Compound  Symmetry  Case  Theory  Remark  Result
monoclinic zirconia  P21/c, #14  carbon–scandium complex (C_O–Sc_Zr), charge +1, spin 1, on the O site with 3 Zr at a mean 2.09 Å, about C1 symmetry, nucleus: C with 1 O at 1.31 Å, 1 Sc at 2.37 Å and 3 Zr at 2.37 to 2.83 Å, part of the defect and with the most spin  HSE06  -  A_iso(¹³C) 54.7 MHz; dipolar part of the ¹³C hyperfine interaction, (A∥ − A_iso)/2 -30.6 MHz; Voronoi spin population of the atom 1.196 electrons; spin-up minus spin-down s occupation in the atom's PAW sphere 0.036 electrons; net p-electron spin within the atom's projector augmented-wave sphere 0.605 electrons
4H-silicon carbide  -  silicon-site mercury, 4H polytype, charge +1, spin 3/2, on the hexagonal site of Si, about C3v symmetry, nucleus: C with 4 Si at 1.88 to 1.89 Å, 2.88 Å from the atom with the most spin, mean of 6 alike  DD-PBE0 on HSE06 geometries  -  A_iso(¹³C) 3.39 MHz; dipolar part of the ¹³C hyperfine interaction, (A∥ − A_iso)/2 1.60 MHz; Voronoi spin population of the atom 0.043 electrons
cubic diamond (carbon)  -  lithium on a lattice site, charge 0, spin 3/2, about C3v symmetry, nucleus: C with 4 C at 1.48 to 1.55 Å, 1.48 Å from the atom with the most spin, mean of 3 alike  PBEsol on HSE06 geometries  -  A_iso(¹³C) -4.19 MHz; dipolar part of the ¹³C hyperfine interaction, (A∥ − A_iso)/2 1.01 MHz; Voronoi spin population of the atom 0.016 electrons
hexagonal boron nitride  -  carbon–silicon complex (C_B–Si_B), at the measured lattice, charge +1, spin 1/2, about C1 symmetry, nucleus: C with 3 N at 1.34 to 1.38 Å, part of the defect, 2.66 Å from the atom with the most spin  DD-PBE0 on HSE06 geometries  -  A_iso(¹³C) 2.33 MHz; dipolar part of the ¹³C hyperfine interaction, (A∥ − A_iso)/2 3.55 MHz; Voronoi spin population of the atom 0.031 electrons
aluminum nitride (AlN)  -  carbon–germanium complex (C_N–Ge_Al), charge -1, spin 1/2, about Cs symmetry, nucleus: C with 1 Ge at 1.91 Å and 3 Al at 1.93 to 1.95 Å, part of the defect, 1.91 Å from the atom with the most spin  r2SCAN on HSE06 geometries  this charge is never the stable one; rough, as it's sensitive to the k-mesh; in a test radical the isotropic part was over 25% off the all-electron value  A_iso(¹³C) 2.00 MHz; dipolar part of the ¹³C hyperfine interaction, (A∥ − A_iso)/2 0.74 MHz
monoclinic hafnium oxide  -  carbon–indium complex (C_O–In_Hf), charge 0, spin 1/2, on the O site with 3 Hf at a mean 2.08 Å, about C1 symmetry, nucleus: C with 1 O at 1.45 Å, 1 In at 2.10 Å and 1 Hf at 2.24 Å, part of the defect and with the most spin  r2SCAN on HSE06 geometries  in a test radical the isotropic part was over 25% off the all-electron value  A_iso(¹³C) 174 MHz; dipolar part of the ¹³C hyperfine interaction, (A∥ − A_iso)/2 69.9 MHz
indium phosphide (InP)  -  carbon–carbon complex (C_P–C_P), charge +1, spin 1/2, about Cs symmetry, nucleus: C with 1 C at 1.26 Å and 3 In at 2.34 to 2.57 Å, part of the defect, 5.12 Å from the atom with the most spin  r2SCAN on HSE06 geometries  this charge is never the stable one; in a test radical the isotropic part was over 25% off the all-electron value  A_iso(¹³C) -1.05 MHz; dipolar part of the ¹³C hyperfine interaction, (A∥ − A_iso)/2 -0.04 MHz
sapphire (alumina)  -  carbon–lanthanum complex (C_Al–La_Al), charge -2, spin 1/2, about C1 symmetry, nucleus: C with 2 O at 1.41 to 1.43 Å, 1 Al at 2.11 Å and 1 La at 2.78 Å, part of the defect and with the most spin  DD-PBE0 on HSE06 geometries  -  A_iso(¹³C) 257 MHz; dipolar part of the ¹³C hyperfine interaction, (A∥ − A_iso)/2 85.0 MHz; Voronoi spin population of the atom 0.734 electrons